{"compound": "L21 Ru2NbGa", "method": "r²SCAN", "ratio of bulk to shear moduli (K/G)": 2.03, "longitudinal sound velocity vL [km/s]": 6.34, "sound velocity vT (shear mode) [km/s]": 3.45, "Debye sound velocity vD [km/s]": 3.85, "ΘD [K]": 469, "minimum lattice contribution to the thermal conductivity [W m⁻¹ K⁻¹]": 1.2}
{"compound": "LiIn2AsO6", "space_group": "No. 146", "method": "r²SCAN", "shortest As–O bond length [angstrom]": 1.83, "shortest Li–O bond length [angstrom]": 1.95, "shortest In–O bond length [angstrom]": 2.11}
{"compound": "SbOSe", "space_group": "C2", "method": "r2SCAN+rVV10", "C46 [GPa]": 1.3}
{"compound": "KEr(SeO4)2", "space_group": "No. 147", "method": "r²SCAN", "O 2p orbital occupancy per atom": 4.9, "O 2p-band center vs. VBM (occupied states) [eV]": -1.96}